Calculated properties

At the RPBE//rev-vdW-DF2 level, Mo(NH₂)F₃* dissociation to Mo(NH₂)F₂* and F* on the Mo/N termination of β-Mo₂N(001) (remark: this method puts whole depositions too far uphill) shows a reaction energy (each species adsorbed separately) of 0.22 eV.

At the optB88-vdW//rev-vdW-DF2 level, N2H4 adsorbed on Mo(110) precovered with 3.6 Br per nm² (1.12 nm² cell) (remark: the same calculation in rev-vdW-DF2 missed its lab check on clean surfaces) shows an adsorption energy (negative if bound) of -1.75 eV and a change in adsorption energy from the clean surface (positive if weaker) of -0.04 eV.

At the PBE0-D3(BJ)//ωB97X-D3(BJ) level, dissociative ionization of gaseous FeCl₂(CO)₃ by electron impact to give FeCl₂(CO)₂ + CO⁺ + 2 e⁻ (remark: not checked against measurements; a ground state's spin is unsure) shows a thermochemical threshold energy at 0 K of 14.15 eV.

At the r2SCAN+rVV10 level, a full inhibitor layer of pivalic acid (bound by tBuCOOH + OH* → C5H9O2* + H2O) on amorphous HfO₂ film surface with an areal OH density of 6.7/nm² (grafting density 3.3 molecules/nm², 1.19 nm² simulation cell) (remark: this method missed its lab check on layers' densities and losses; one patch of a glass that a learned potential made) shows a mean reaction energy per molecule of -0.78 eV and a reaction energy of putting back the most weakly held molecule of -0.68 eV.

At the transition-state theory on PBE0-D3(BJ)//ωB97M-V level, the gas-phase reaction Se(vinyl)2 → SeH(vinyl) + C2H2 (remark: not checked against measurements) shows a log10 of the high-pressure rate constant in s⁻¹ (200 °C) of -21.8, a log10 of the high-pressure rate constant in s⁻¹ (300 °C) of -15.5 and a log10 of the high-pressure rate constant in s⁻¹ (400 °C) of -11.1.

According to PBEsol + Kubo-Greenwood, hydrogen atoms inserted at random interstitial positions in Co (No. 194) (12.0 per 100 host sites, ferromagnetic initial configuration, static lattice, directionally averaged) (remark: not checked against measurements; the extrapolation to zero broadening is over 20% unsure; functionals differ widely on it) has a residual resistivity of one spin channel alone (spin parallel to the starting moments) of 22 μΩ cm and a residual resistivity of one spin channel alone (spin antiparallel to the starting moments) of 17 μΩ cm.

At the DFT (PBEsol) level, wurtzite GaN doped with 8.33% B on the cation sites (film orientation (0001), -2% biaxial strain, Ga₄₄B₄N₄₈ simulation cell, one quasi-random structure) (remark: the same calculation in HSE06 missed its lab check) shows a calculated band gap (counting any defect levels) of 2.16 eV.

According to HSE06 on r2SCAN geometries, an O atom (bonded to 2 Ga and 1 Zn; 3.00 Å from the defect) at interstitial H (charge -1; as H on metal; nearest metals Ga at 1.6 Å, Ga at 2.5 Å, In at 2.7 Å, Ga at 3.2 Å and Ga at 3.8 Å) in InGaZnO₄ in a low-density amorphous state at 5.24 g/cm³ (remark: such values missed their lab check; a learned potential made the glass; usually not the lowest form at this charge) has a quadrupole coupling C_Q of ¹⁷O of 5.53 MHz.